First-principles data

crystal  space group  system  functional  remark  result
orthorhombic Al₆TaTi  Cmmm  V_Ti⁰, 32-atom cell  rSCAN  -  density of states N(E) averaged over approximately E_F ± 0.4 eV 0.272 states/eV per atom
orthorhombic Al₆Cu₂CoIr₃  Amm2  -  DFT-PBEsol  -  density of states N(E) averaged over approximately E_F ± 0.4 eV 0.354 states/eV per atom
orthorhombic Ru₃WO₈  Pmmm  V_Ru⁰ (site 1 of 3), 24-atom cell  DFT-PBEsol  -  density of states N(E) averaged over approximately E_F ± 0.4 eV 0.538 states/eV per atom
trigonal TiHfSe₂Te₂  P3m1  Ti_Te⁰ (next to 3 Ti), 24-atom cell  PBE+D3(BJ)  -  density of states N(E) averaged over approximately E_F ± 0.4 eV 0.650 states/eV per atom
δ-HfN  -  Cᵢ⁰, 32-atom cell  optB86b-vdW  -  density of states N(E) averaged over approximately E_F ± 0.4 eV 0.272 states/eV per atom
tetragonal Zr₄CN₃  P4/mmm  V_Zr⁰ (site 3 of 3), under +2.4% of biaxial strain in the (001) plane, 32-atom cell  DFT-PBE  -  density of states N(E) averaged over approximately E_F ± 0.4 eV 0.263 states/eV per atom
rhombohedral AlRu₄NbTi₂  R-3m  -  DFT-PBE  -  density of states N(E) averaged over approximately E_F ± 0.4 eV 0.240 states/eV per atom
tetragonal Tl₂Au  I4/mcm  -  DFT-PBEsol  -  density of states N(E) averaged over approximately E_F ± 0.4 eV 0.413 states/eV per atom
orthorhombic HfMgB₄  Pmmm  Ag_Mg, 1 in 4  DFT-PBEsol  -  density of states N(E) averaged over approximately E_F ± 0.4 eV 0.219 states/eV per atom
cubic Pd₇Li  Fm-3m  Mg_Li, 1 in 4  DFT-PBE  doubtful  density of states N(E) averaged over approximately E_F ± 0.4 eV 1.132 states/eV per atom
ThCr2Si2-type BaRh2As2  I4/mmm  neutral Ba vacancy, 25-atom cell  DFT-r2SCAN  -  density of states N(E) averaged over approximately E_F ± 0.4 eV 0.529 states/eV per atom
cubic K  Fm-3m  -  r²SCAN+D4  -  density of states N(E) averaged over approximately E_F ± 0.4 eV 0.767 states/eV per atom
hexagonal MoSiC₂  P6₃mc  Nb_Mo, 25% Nb  WC  -  density of states N(E) averaged over approximately E_F ± 0.4 eV 0.431 states/eV per atom
trigonal RuRe  P3m1  Pt_Ru (site 3 of 5), 20% Pt  WC  -  density of states N(E) averaged over approximately E_F ± 0.4 eV 0.803 states/eV per atom
tetragonal Si₇C  P-4m2  B_C, 1 in 4  DFT-PBE  -  density of states N(E) averaged over approximately E_F ± 0.4 eV 0.125 states/eV per atom
tetragonal Cu₂NF  P-4m2  V_Cu⁰, 32-atom cell  DFT (LDA)  -  density of states N(E) averaged over approximately E_F ± 0.4 eV 0.407 states/eV per atom
tetragonal FeMnRu₂La₄Si₄  I-42m  -  WC  -  density of states N(E) averaged over approximately E_F ± 0.4 eV 0.846 states/eV per atom; spin polarisation in the vicinity of the Fermi level -21.50 %; largest atomic spin magnetic moment 2.246 μ_B
rhombohedral AlTaCSi  R3m  Ag_Al, 25% Ag  DFT-PBE  -  density of states N(E) averaged over approximately E_F ± 0.4 eV 0.290 states/eV per atom
1T-TiSe₂  -  -  LDA (VWN)  -  density of states N(E) averaged over approximately E_F ± 0.4 eV 0.337 states/eV per atom
TaGe2  P3212  neutral C interstitial, 27-atom cell  vdW-DF-cx  -  density of states N(E) averaged over approximately E_F ± 0.4 eV 0.321 states/eV per atom
delta3-MoN  -  O_N (site 2 of 2), 1 in 16  DFT-PBEsol  -  density of states N(E) averaged over approximately E_F ± 0.4 eV 0.378 states/eV per atom
GaTi₂C MAX phase  -  B_C, 25% B  DFT-PBEsol  -  density of states N(E) averaged over approximately E_F ± 0.4 eV 0.465 states/eV per atom
trigonal GeSi₄C  P3m1  -  DFT-PBE  -  density of states N(E) averaged over approximately E_F ± 0.4 eV 0.060 states/eV per atom
costibite (CoSbS)  -  Bi_Sb, 1 in 8  r²SCAN+rVV10  -  density of states N(E) averaged over approximately E_F ± 0.4 eV 0.177 states/eV per atom